r²SCAN+rVV10 run on Sb1 Te2 Tl1 in R-3m finished: ρ_calc = 7.25 g/cm^3, formation energy with respect to competing phases = -24 meV atom⁻¹, atomization energy per atom = 2.78 eV per atom; vs experiment: density 7.34 g/cm³ (X-ray density)
r²SCAN run on Si1 Tc2 Ti1 in Fm-3m finished: ρ_calc = 8.22 g/cm^3, formation energy with respect to competing phases = 110 meV atom⁻¹, atomization energy per atom = 6.06 eV per atom, Fermi-level density of states = 0.95 per eV per atom
r²SCAN+rVV10 run on Be4 I5 Sb1 in Pmm2 finished: ρ_calc = 4.70 g/cm^3, formation energy with respect to competing phases = 91 meV atom⁻¹, atomization energy per atom = 2.96 eV per atom
optB86b-vdW run on IrOsO2Br4 in C2/m finished: ρ_calc = 7.29 g/cm^3, formation energy with respect to competing phases = 111 meV atom⁻¹, Fermi-level density of states = 0.45 per eV per atom
r²SCAN+rVV10 run on ZrNBr in R-3m finished: ρ_calc = 5.48 g/cm^3, formation energy with respect to competing phases = -190 meV atom⁻¹, atomization energy per atom = 6.03 eV per atom
r²SCAN run on C11 K1 N11 Pt5 in P1 finished: ρ_calc = 4.18 g/cm^3, formation energy with respect to competing phases = 178 meV atom⁻¹, atomization energy per atom = 5.80 eV per atom
r²SCAN run on Ac1 O3 Sc1 in Imma finished: ρ_calc = 7.66 g/cm^3, formation energy with respect to competing phases = -90 meV atom⁻¹, atomization energy per atom = 7.03 eV per atom
GGA-PBE run on ordered Hf0.25Zr0.5Ti0.25 in P-6m2 finished: ρ_calc = 7.80 g/cm^3, formation energy with respect to competing phases = 44 meV atom⁻¹, atomization energy per atom = 5.98 eV per atom, Fermi-level density of states = 0.92 per eV per atom
r²SCAN+rVV10 run on Ge1 Po1 Ti1 in R-3m finished: ρ_calc = 7.83 g/cm^3, formation energy with respect to competing phases = 84 meV atom⁻¹, atomization energy per atom = 4.22 eV per atom, Fermi-level density of states = 0.39 per eV per atom
r²SCAN run on Ge1 Na1 Ni1 Sr1 in Cmcm finished: ρ_calc = 3.45 g/cm^3, formation energy with respect to competing phases = 58 meV atom⁻¹, atomization energy per atom = 3.21 eV per atom, Fermi-level density of states = 0.51 per eV per atom
r²SCAN run on Ca2NiSe in Cmcm finished: ρ_calc = 3.65 g/cm^3, formation energy with respect to competing phases = 85 meV atom⁻¹, atomization energy per atom = 3.97 eV per atom, Fermi-level density of states = 0.24 per eV per atom
r²SCAN run on Zr5Pb3Ge in P63/mcm finished: ρ_calc = 9.56 g/cm^3, formation energy with respect to competing phases = -55 meV atom⁻¹, atomization energy per atom = 5.11 eV per atom, Fermi-level density of states = 0.56 per eV per atom
r²SCAN run on Bi1 O4 Pa1 in R-3m finished: ρ_calc = 10.12 g/cm^3, formation energy with respect to competing phases = -55 meV atom⁻¹, atomization energy per atom = 6.18 eV per atom
r²SCAN run on B1 Sc3 Sn1 in Pm-3m finished: ρ_calc = 4.37 g/cm^3, formation energy with respect to competing phases = -11 meV atom⁻¹, atomization energy per atom = 4.99 eV per atom, Fermi-level density of states = 0.24 per eV per atom
r²SCAN+U run on alpha-Sr2VO4 in I4/mmm finished: ρ_calc = 5.14 g/cm^3, formation energy with respect to competing phases = -20 meV atom⁻¹
r²SCAN run on C1 Fe3 Nb3 in Fd-3m finished: ρ_calc = 8.01 g/cm^3, formation energy with respect to competing phases = 3 meV atom⁻¹, atomization energy per atom = 6.11 eV per atom, Fermi-level density of states = 0.50 per eV per atom